First-principles data

[PBEsol] Zn2Ir5SiB2 (P4/mbm, #127): direction-averaged CLTE (PBEsol, full QHA, T = 300 K) = 8.7 10⁻⁶/K, fraction of the positive thermal expansion canceled by negative-Grüneisen modes at 300 K (PBEsol) = 0.0 %